With r²SCAN+U shifted to the HSE06 gap, we obtain for NaSr3UO6 (R-3c, No. 167) a refractive index at long wavelengths of 1.86, an electronic permittivity of 3.46, a refractive index at 589 nm of 1.89, a birefringence at long wavelengths of 0.010, a birefringence at 589 nm of 0.011 and a Abbe number of 39.
Calculations on Y4IrAg3 (P4/mmm, No. 123) with DFT-r2SCAN yield a theoretical band gap of 0.0 eV.
Calculations on Na3Pb2NpSe6 (C2/m, No. 12) with r²SCAN+rVV10 yield a resistivity times mean free path along worst axis of 237 ×10⁻¹⁶ Ω m² and a spin polarisation of current of 29 %.
Calculations on Tl3Mg2SnCl9 (P-3m1) with r²SCAN shifted to the HSE06 gap with spin–orbit coupling yield a refractive index at long wavelengths of 1.97, an electronic permittivity of 3.87, a refractive index at 589 nm of 2.03, a birefringence at long wavelengths of 0.015, a birefringence at 589 nm of 0.015 and a Abbe number of 21.